Calculations on tetragonal CaZn6Ge2 in P4/mmm with DFT-r2SCAN yield an average DOS within approximately ±0.4 eV of the Fermi level of 0.234 states/eV per atom.
With HSE12, we obtain for NiGaSi2O6 in R3 a calculated bandgap of 0.0 eV.
Calculations on a Bi-for-W substitution in orthorhombic W2MoReS8 in Imm2 (sublattice concentration 1/4) with r2SCAN+rVV10 yield a cell length a of 3.316 Å, a lattice constant b of 24.21 Å, a c-axis lattice parameter of 5.664 Å, an average distance from the dopant site to its 6 nearest neighbors of 2.619 Å and an atomic volume change ΔΩ/Ω0 of 5.019 %.
With DFT-r2SCAN, we obtain for BaMg6Sn2 in P4/mmm an average DOS within approximately ±0.4 eV of the Fermi level of 0.298 states/eV per atom.
With PBEsol+U, we obtain for trigonal Cs2CeI6 in P-3m1 a calculated bandgap of 1.1 eV.
With DFT-r2SCAN, we obtain for cubic TiMnFeAl in F-43m (remark: doubtful) an average DOS within approximately ±0.2 eV of the Fermi level of 0.598 states/eV per atom, a Fermi-surface average of vF of 3.439 10⁵ m/s, a spin polarisation in the vicinity of the Fermi level of -9.23 % and a highest spin moment of any atom of 3.041 μ_B.
With DFT-PBEsol, we obtain for a neutral vacant Zn site in triclinic Rb2SnZn2Te4 in P-1 (periodic cell with 27 atoms) a mean radial displacement of the defect's first coordination shell (positive outward) of 0.117 Å and a maximum change in position of a host atom of 0.209 Å.
With vdW-DF3-opt1, we obtain for neutral Ca on the Pt site (5-fold site) in tetragonal Ca2Pt3CuAl4 in P-4m2 (periodic cell with 30 atoms) an average DOS within approximately ±0.4 eV of the Fermi level of 0.479 states/eV per atom.
Calculations on monoclinic EuGa in C2/m with DFT-HSE06 yield a calculated bandgap of 0.0 eV.
With DFT-PBEsol, we obtain for tetragonal Ti5WCo4 (110) in P4/mmm (6.4 Å thick) an average DOS within approximately ±0.2 eV of the Fermi level of 0.998 states/eV per atom.
Calculations on Ir substituting for Co in Co2AlSi2 in P-3m1 (1 in 18) with DFT-r2SCAN yield a cell length a of 3.909 Å, a c-axis lattice parameter of 4.608 Å, an average distance from the dopant site to its 11 nearest neighbors of 2.534 Å and an atomic volume change ΔΩ/Ω0 of 1.354 %.
With DFT-HSE06, we obtain for orthorhombic ordered BaSe0.5Te0.5 (010) in Pmmn (10.2 Å thick) a calculated Eg (direct) of 2.448 eV.
With SevenNet-0 (machine-learned potential), we obtain for monoclinic LiFeSi2O6 (001) in C2/c (9.9 Å thick) (remark: not the ground state) a γ_surf of 1.1 J m⁻².
Calculations on orthorhombic ZrAuGa (010) in Pnma (8.0 Å thick) with DFT-PBEsol yield a work function φ of 4.3 eV.
With DFT (LDA), we obtain for Hf10MoWCu4 in Cmmm a calculated bandgap of 0.0 eV.
With DFT-r2SCAN, we obtain for monoclinic ordered PbS0.5Se0.25Te0.25 (100) in C2/m (21.1 Å thick) a calculated Eg (direct) of 1.001 eV.